Calculated properties

Within r2SCAN, CsCl-type TmZn is found to have a small-sphere absorption in water over the 400–700 nm range of 16 μm²/μm³ and a small-sphere absorption in water over the 700–1350 nm range of 6.9 μm²/μm³.
Within r2SCAN, La2Co4GaAl [P-3m1] is found to have a small-sphere absorption in water over the 400–700 nm range of 20 μm²/μm³ and a small-sphere absorption in water over the 700–1350 nm range of 5.1 μm²/μm³.